1. isolated neutral Sb–Pb atom pair, different orbitals for different spins, lowest state found: scalar-relativistic Hartree-Fock (remark: unlike r2SCAN's) difference between the numbers of majority- and minority-spin electrons at 0.9 Å 3